transition-state theory on optB88-vdW//r2SCAN+rVV10 gives the reaction O-H* + MoO2Cl2 → O-MoO2Cl* + HCl at a full inhibitor layer of (dimethylamino)trimethylsilane (bound by SiMe3(NMe2) + H* → SiC3H9* + C2H7N; 3.1 per nm²) on hydroxylated monoclinic HfO₂(-111) surface with 2.3 terminal and 2.3 bridging OH groups per nm² (1.31 nm² slab cell, gas phase at 10 Pa) (remark: not checked against measurements; from a constrained structure, not a true saddle; the products lie above the transition state; with estimated vibrations) a log10 of the site-normalised net rate (s⁻¹) at 250 °C, parallel reactions not considered of -11.4, a log10 of the site-normalised net rate (s⁻¹) at 400 °C, parallel reactions not considered of -8.7 and a log10 of the site-normalised net rate (s⁻¹) at 550 °C, parallel reactions not considered of -7.0.
transition-state theory on r2SCAN+rVV10 predicts that the reaction [C5H4N]* + Ru(tmm)(CO)3 → [C5H4N]Ru(tmm)(CO)2* + CO (Ru(tmm)(CO)3 = tricarbonyl(trimethylenemethane)ruthenium) at a full inhibitor layer of pyridine (bound by pyridine → C5H4N* + ½ H2; 4.7 per nm²), less one molecule per cell, on bare W(110) (1.48 nm² cell, gas at 10 Pa) (remark: not checked against measurements; a structure isn't fully relaxed; an upper limit; from a constrained structure, not a true saddle; the true top may be higher; with estimated vibrations) has a log10 of the forward rate constant from the adsorbed state (s⁻¹) at 250 °C of 0.9.
rev-vdW-DF2//r2SCAN+rVV10 predicts that the reaction Ru(tmm)(CO)3 → Ru(tmm)(CO)2* + CO* (Ru(tmm)(CO)3 = tricarbonyl(trimethylenemethane)ruthenium) at a full inhibitor layer of benzoic acid (bound by PhCOOH → C7H5O2* + ½ H2; 5.6 per nm²) on bare TiN(100) (1.78 nm² cell) (remark: not checked against measurements; a surface atom is drawn up, over an unknown barrier; from a constrained structure, not a true saddle) has an energy of the transition state with respect to the separated reactants of 6.74 eV, an activation energy E_a referenced to the adsorbed state of 7.07 eV and an E_TS(inhibited) − E_TS(uninhibited), each at its best site of 7.04 eV.
transition-state theory on rev-vdW-DF2//r2SCAN+rVV10 gives (1-ethyl-1,4-cyclohexadiene)(ethylbenzene)ruthenium adsorbed on amorphous SiO2 with 4.1 Si-CH3 per nm² (1.45 nm² cell) (remark: not checked against measurements; one patch of a glass that a learned potential made; the slab may have a lower form) a base-10 logarithm of the rate constant for desorption of the intact molecule in s⁻¹ at 150 °C of 11.8.
r2SCAN+rVV10 gives the reaction [C6H6N]* + HfCp2Me2 → Me* + [C6H6N]Hf(C5H5)2Me (HfCp2Me2 = bis(cyclopentadienyl)dimethylhafnium) at a full inhibitor layer of aniline (bound by aniline → C6H6N* + ½ H2; 5.4 per nm²) on clean Cu(111) surface (lateral cell area: 1.48 nm²) (remark: not checked against measurements; a higher saddle may lie on the way; a surface atom is drawn up, over an unknown barrier; an inhibitor lifts off the surface, over an unknown barrier; includes a rearrangement of the surface; the top may be a constrained point on the way into the layer) an energy of the transition state with respect to the separated reactants of 1.71 eV.
rev-vdW-DF2//r2SCAN+rVV10 gives the reaction Ru(tmm)(CO)3 → Ru(tmm)(CO)2* + CO (Ru(tmm)(CO)3 = tricarbonyl(trimethylenemethane)ruthenium) at a full inhibitor layer of (dimethylamino)trimethylsilane (bound by SiMe3(NMe2) → SiC4H12N* + CH3*; 0.9 per nm²) on bare amorphous Al2O3 (1.11 nm² cell) (remark: not checked against measurements; one patch of a glass that a learned potential made) a reaction energy to the adsorbed products, relative to the separated reactants of 0.74 eV.
transition-state theory on optB88-vdW//r2SCAN+rVV10 gives the reaction [C5H6O2]H* + HfCpCl3 → [C5H6O2]Hf(C5H5)Cl2* + HCl (HfCpCl3 = trichloro(cyclopentadienyl)hafnium) at a full inhibitor layer of acetylacetone (enol) (bound by Hacac → C5H7O2* + ½ H2; 2.5 per nm²) on bare Ru(0001) (1.57 nm² cell, gas at 10 Pa) (remark: not checked against measurements; from a constrained structure, not a true saddle; the products lie above the transition state; with estimated vibrations) a log10 of the forward rate constant from the adsorbed state (s⁻¹) at 250 °C of 5.5.
HSE06-D3(BJ)//r2SCAN+rVV10 predicts that the reaction Ge-H* + Ru(tmm)(CO)3 → Ge-Ru(CO)3(tmm·H)* (Ru(tmm)(CO)3 = tricarbonyl(trimethylenemethane)ruthenium) on Ge(100)-(2×1) with H-Ge-Ge-H surface dimers (one H per dimer atom) (lateral cell area: 1.28 nm²) (remark: r2SCAN+rVV10 missed its lab check on barriers) has an activation energy E_a referenced to the adsorbed state of 1.60 eV and an energy of the transition state with respect to the separated reactants of 1.06 eV.